Simulation summary

carbon at the Σ3 (112)[1-10] symmetric tilt grain boundary in fcc copper, one impurity atom per 0.63 nm² / DFT (r2SCAN) (remark: not checked against measurements) / E_seg^FS (interstitial site in bulk Cu → most stable site on either fracture surface, negative = bound) -0.76 eV